DFT results

Within DFT (PBEsol), lithium in an interstitial position in wurtzite AlN (charge state +1) is found to have a Li–N distance (4th to 6th nearest N atoms) of 2.43 Å and a k_stretch(Li–N) for the 4th–6th nearest N of -1.2 eV/Å².

Within hybrid DFT (HSE06), lithium in an interstitial position in BN [F-43m] (charge state +1) is found to have a d(Li–N) for the 4 closest N atoms of 1.61 Å, a harmonic lithium–nitrogen stretch constant for the 4 closest nitrogen atoms of 15.6 eV/Å², a d(Li–B) for the 6 closest B atoms of 1.89 Å and a harmonic lithium–boron stretch constant for the 6 closest boron atoms of 7.2 eV/Å².

Within DFT (PBEsol), substitutional lithium on the silicon site in β-Si3N4 [P63/m] (charge state -3) (remark: its small supercell probably lowers the symmetry) is found to have a d(Li–N) for the 4 closest N atoms of 1.89 Å and a harmonic lithium–nitrogen stretch constant for the 4 closest nitrogen atoms of 4.2 eV/Å².